Calculated properties

- solid Zn(acac)2(py), P21/c phase, molecular solid, 4 formula units in each primitive cell: rev-vdW-DF2 mean Zn-O bond length 2.046 Å, mean Zn-N bond length 2.052 Å, shortest intermolecular O-H contact 2.26 Å, shortest intermolecular C-H contact 2.79 Å, shortest intermolecular N-H contact 2.69 Å, shortest intermolecular Zn-C contact 3.88 Å
- solid Zn(C11H22N2OPS)2 (C11H22N2OPS has SMILES CC(C)P([S-])(=NC(=O)N1CCCC1)C(C)C), P-1 phase, molecular solid, 2 formula units in each primitive cell: rev-vdW-DF2 mean Zn-O bond length 1.984 Å, mean Zn-S bond length 2.315 Å, shortest intermolecular S-H contact 2.73 Å, shortest intermolecular C-H contact 2.65 Å, shortest intermolecular N-H contact 2.59 Å